Simulation summary

crystal & symmetry & case & theory & result \\
\hline
Ti7CN6 & R-3m & ε_[0001] = -2.4%, uniaxial & PET-OMat-S (machine-learned potential) & E(ε) − E(0) 6.500 meV/atom; σ (uniaxial, tension positive) -8.947 GPa \\
ordered Ga0.2Al0.8As & R3m & +3.6% (0001) biaxial strain, out-of-plane dimension fixed & GFN1-xTB (tight binding) & E(ε) − E(0) 24.46 meV/atom; mean biaxial stress (tension positive) 4.449 GPa \\
SnSi5Ge6 & Cm & +1.2% uniaxial strain along [100] & DFT-PBE & E(ε) − E(0) 1.337 meV/atom; σ (uniaxial, tension positive) 1.594 GPa \\
Ca3Cu2O4Cl2 & I4/mmm & -0.5% (001) biaxial strain & DFT-PBEsol & E(ε) − E(0) 0.645 meV/atom; mean biaxial stress (tension positive) -1.535 GPa \\
CaGa2 & P63/mmc & +2% biaxial strain in the (0001) plane, other dimensions held & PET-OMat-S (machine-learned potential) & E(ε) − E(0) 6.848 meV/atom; mean biaxial stress (tension positive) 2.402 GPa \\
PbCdSnTe3 & Cm & ε_[100] = +1.5%, uniaxial & DFT-PBE & E(ε) − E(0) 0.572 meV/atom; σ (uniaxial, tension positive) 0.355 GPa \\
VFe2Al & Fm-3m & +2% (110) biaxial strain, out-of-plane dimension fixed & SevenNet-l3i5 (machine-learned potential) & E(ε) − E(0) 12.85 meV/atom; mean biaxial stress (tension positive) 8.504 GPa \\
HfMoO5 & Pm & -1.5% biaxial strain in the (001) plane & PET-OMat-S+D3(BJ) (machine-learned potential) & E(ε) − E(0) 4.984 meV/atom; mean biaxial stress (tension positive) -4.013 GPa \\